{"formula": "Hf2TaVCr8", "sg": "No. 115", "xc": "DFT (r2SCAN)", "electronic density of states near the Fermi level (within about 0.4 eV) [states/eV per atom]": 0.680, "GH [GPa]": 84.16, "polycrystalline Young's modulus (Hill) [GPa]": 224.6, "elastic modulus C11 [GPa]": 342.8, "elastic modulus C12 [GPa]": 156.7, "elastic modulus C13 [GPa]": 176.5}
{"formula": "ordered Cd0.8Mg0.2S0.8Te0.2", "sg": "No. 44", "xc": "PET-OMAD-S (machine-learned potential)", "wavenumber of the lowest-lying optical phonon at the Brillouin zone centre (negative if imaginary) [cm^-1]": 31.92}
{"formula": "rutile VO2", "sg": "P42/mnm", "case": "spins parallel", "xc": "DFT (PBEsol)", "magnetic moment [Bohr magnetons per atom]": 0.33}
{"formula": "SnTi2Se6", "sg": "No. 12", "xc": "rev-vdW-DF2", "cell volume per atom [Å³/atom]": 23.9}
{"formula": "rock-salt YN", "case": "uniaxially strained by +1% along [001]", "xc": "PBE0", "calculated bandgap [eV]": 1.74, "measured": "unstrained YN (Fm-3m): band gap = 1.5 eV"}
{"formula": "Hf4Si2AsS", "sg": "No. 187", "xc": "MACE-MPA-0 (machine-learned potential)", "cell volume per atom [Å³/atom]": 19.0}
{"formula": "ZrPt6Ag", "sg": "No. 123", "case": "biaxially strained by +1.2% in the (001) plane", "xc": "DFT (PBEsol)", "cell volume per atom [Å³/atom]": 15.8}
{"formula": "CrRh3", "sg": "No. 221", "xc": "PBEsol+SOC", "magnetic moment [Bohr magnetons per atom]": 0.28}
{"formula": "SmIr3B", "sg": "No. 221", "case": "biaxially strained by +1.5% in the (001) plane", "xc": "DFT (PBEsol)", "electronic density of states near the Fermi level (within about 0.2 eV) [states/eV per atom]": 2.062, "degree of spin polarisation around EF [%]": 73.93, "highest spin moment of any atom [μ_B]": 5.140, "total energy per atom referenced to zero strain [meV atom⁻¹]": 9.364, "average in-plane stress (σxx + σyy)/2 (tensile > 0) [GPa]": 6.505}
{"formula": "AuAlS2", "sg": "No. 84", "xc": "mBJ", "electron band mass [m_0]": 0.77}
{"formula": "CaLa2HfO6", "sg": "No. 148", "xc": "MS2", "calculated bandgap [eV]": 4.82}
{"formula": "PtMnO2", "sg": "No. 166", "xc": "DFT (PBEsol)", "remark": "doubtful", "mean magnitude of the group velocity on the Fermi surface [10⁵ m/s]": 3.780}
{"formula": "NbTa2Pt2Al4", "sg": "No. 21", "case": "P = 4 GPa", "xc": "r²SCAN+SOC", "cell volume per atom [Å³/atom]": 15.9}
{"formula": "SrNiPdInSi", "sg": "No. 28", "xc": "DFT (LDA)", "calculated bandgap [eV]": 0.00}
{"formula": "Sn3Ge2Si7", "sg": "No. 8", "xc": "DFT (LDA)", "remark": "doubtful: it includes the strain energy of another functional's geometry", "heat of formation [eV/atom]": 0.10}
{"formula": "Ir7Ni2", "sg": "No. 162", "case": "same cell size and shape as Co7Ni2", "xc": "MACE-MPA-0 (machine-learned potential)", "GH [GPa]": 381.8, "polycrystalline Young's modulus (Hill) [GPa]": 1024, "elastic modulus C11 [GPa]": 1692, "elastic modulus C12 [GPa]": 875.0, "elastic modulus C13 [GPa]": 743.1, "elastic modulus C33 [GPa]": 1574}
{"formula": "BaAgAlGa2", "sg": "No. 44", "xc": "DFT (r2SCAN)", "cell volume per atom [Å³/atom]": 22.9}
{"formula": "Ca3C", "sg": "No. 67", "xc": "DFT (r2SCAN)", "electronic density of states near the Fermi level (within about 0.2 eV) [states/eV per atom]": 0.782}
{"formula": "Ti2MoS2Se4", "sg": "No. 156", "xc": "rVV10", "cell volume per atom [Å³/atom]": 21.8}
{"formula": "Co6PtPd", "sg": "No. 123", "case": "uniaxially strained by +1.2% along [110]", "xc": "DFT (LDA)", "magnetic moment [Bohr magnetons per atom]": 1.40}
{"formula": "AuCu2Al", "sg": "P4/mmm", "xc": "EAM (force field)", "wavenumber of the lowest-lying optical phonon at the Brillouin zone centre (negative if imaginary) [cm^-1]": 112.2}
{"formula": "Bi2InO4F", "sg": "No. 12", "xc": "DFT (r2SCAN)", "cell volume per atom [Å³/atom]": 14.1}
{"formula": "Au3Cd2AsO6", "sg": "No. 12", "xc": "DFT (r2SCAN)", "heat of formation [eV/atom]": -0.84}
{"formula": "chalcopyrite CuAlS2", "case": "(001) in-plane biaxial strain of +1%, no out-of-plane cell relaxation", "xc": "DFT (r2SCAN)", "electron band mass [m_0]": 0.23, "measured": "unstrained CuAlS2 (I-42d): electron mass = 0.12 m_e (single crystal, exciton reflectivity analysis)"}